{"formula": "KSn2Br5", "sg": "I4/mcm", "xc": "r2SCAN+rVV10", "calculated minimum direct energy gap [eV]": 2.66}